Simulation summary

Crystal	Space group	System	Functional	Minimum optical phonon frequency ω_min at the Γ point (imaginary modes negative) [cm-1]
InGa2AlSb4	I-4	+2% uniaxial strain along [110]	DFT (PBEsol)	48.65